Computed values

Task: estimate the PBEsol on HSE06 geometries result for a Ga dangling bond (backed by three N) with added Cl (charge +2; 0.1 Å into the amorphous SiO2 from the interface at the Ga face (0001) of GaN; nearest its centre are Cl at 1.3 Å, Ga at 1.3 Å and N at 2.1 Å) in a stack of GaN with SiO2 films on its polar faces (remark: atoms' shifts narrowly missed their lab check; one small model of the interface; the passivant doesn't stay bonded at the defect; the defect has rebonded away from its first site).
Answer: defect-induced initial-state Ga 2p binding-energy shift for one atom 3.8 Å from the defect center (higher-valued of 2 site types at that distance) 0.99 eV, defect-induced initial-state Ga 2p binding-energy shift for one atom 3.9 Å from the defect center (lower-valued of 2 site types at that distance) 0.81 eV, defect-induced initial-state Ga 2p binding-energy shift for one atom 3.9 Å from the defect center (higher-valued of 2 site types at that distance) 1.01 eV, initial-state shift in the 1s binding energy of one nitrogen atom caused by the defect centered 4.1 Å away 0.96 eV, initial-state shift in the 1s binding energy of one oxygen atom caused by the defect centered 4.2 Å away 0.64 eV and initial-state shift in the 2p binding energy of one gallium atom caused by the defect centered 4.3 Å away 0.92 eV

Q: What does PBEsol on HSE06 geometries give for interstitial H (charge +1; 5.1 Å into the Al0.25Ga0.75N from the interface at the N face (000-1) of Al0.25Ga0.75N; nearest its centre are H at 0.0 Å, N at 1.0 Å and Ga at 2.0 Å) in a stack of Al0.25Ga0.75N with SiO2 films on its polar faces (remark: atoms' shifts narrowly missed their lab check; one small model of the interface)?
A: The initial-state shift in the 2p binding energy of one gallium atom caused by the defect centered 3.3 Å away is 0.30 eV, the initial-state shift in the 2p binding energy of one aluminum atom caused by the defect centered 3.3 Å away is 0.33 eV, the initial-state shift in the 1s binding energy of one nitrogen atom caused by the defect centered 3.3 Å away is 0.28 eV and the initial-state shift in the 1s binding energy of one nitrogen atom caused by the defect centered 3.4 Å away is 0.29 eV.

Task: estimate the PBEsol on HSE06 geometries result for a Ga dangling bond (backed by three As) with Si in place of the Ga (charge +1; spin moment 1 μB; 1.0 Å into the In0.5Ga0.5As from the interface; nearest its centre are Si at 0.0 Å, As at 2.4 Å and As at 2.4 Å) in a stack of Al2O3 on (110) In0.5Ga0.5As (remark: atoms' shifts narrowly missed their lab check; one small model of the interface; the alloy is an ordered stand-in).
Answer: mean initial-state Ga 2p core-level shift (CLS) in binding energy due to the defect for 2 atoms at 4.1 Å from its centre 0.33 eV, mean initial-state O 1s core-level shift (CLS) in binding energy due to the defect for 2 atoms at 4.3 Å from its centre 0.20 eV, initial-state shift in the 1s binding energy of one oxygen atom caused by the defect centered 4.4 Å away 0.21 eV and mean initial-state Al 2p core-level shift (CLS) in binding energy due to the defect for 2 atoms at 4.5 Å from its centre 0.15 eV